Task: estimate the r2SCAN meta-GGA result for the point defect Be_Au in gold (Au) (#225).
Answer: partial charge on beryllium from Bader analysis 1.57 e, magnetic moment on the Be atom 0 μ_B, Ω_rel -3.8 Å³ and minimum Be-Au distance 2.41 Å

Q: What does r2SCAN meta-GGA give for a nearest-neighbor Be_Ga–V_O pair in β-gallia (charge -1, on the O site with 3 Ga at 1.84 to 1.94 Å and the Ga site with 6 O at 1.94 to 2.07 Å, atom: Be with 3 O at 1.58 to 1.61 Å, part of the defect) (remark: the vacancy's electrons may be shared out unevenly)?
A: The ground-state partial charge on beryllium from Bader analysis is 1.73 e.

Task: estimate the r2SCAN meta-GGA result for the point defect Be_Os in OsAl (#221).
Answer: partial charge on beryllium from Bader analysis 0.57 e, magnetic moment on the Be atom 0 μ_B, Ω_rel -1.3 Å³, minimum Be-Al distance 2.63 Å and minimum Be-Os distance 2.97 Å

Q: What does r2SCAN meta-GGA give for an extra Be atom in organosilicate glass (SiCOH), CH2 bridge fraction 25% (charge 0, mean over cells' lowest sites) (remark: the glass is a bond-switching model)?
A: The atoms-in-molecules (AIM) charge on Be is 1.71 e and the net magnetic moment (spin) is 0.0 μ_B.

Task: estimate the r2SCAN meta-GGA result for Be migration by the vacancy mechanism in NbC (Fm-3m) (on Nb's site, paired with a vacancy of Nb).
Answer: Bader charge on Be in the most stable configuration 1.70 e, magnetic moment of the beryllium atom in the minimum-energy configuration 0 μ_B, relaxation volume in the lowest-energy state -5.5 Å³ and nearest beryllium-carbon separation in the lowest-energy state 1.87 Å

Task: estimate the r2SCAN meta-GGA result for Be on W's site in W (Pm-3n) (the lowest of the inequivalent sites).
Answer: partial charge on beryllium from Bader analysis 1.01 e, magnetic moment on the Be atom 0 μ_B, Ω_rel -6.6 Å³ and minimum Be-W distance 2.77 Å